monoclinic MnNbO4 (C2/m, #12), (100) slab, top layer O, then Nb by r2SCAN+U -> surface energy 0.82 J/m²